Calculated properties

Within r²SCAN, ordered HfMo0.5W0.5O5 [Pm, no. 6] is found to have a formation energy referenced to the Pm phases of HfWO5 and HfMoO5 of 1.209 meV/atom.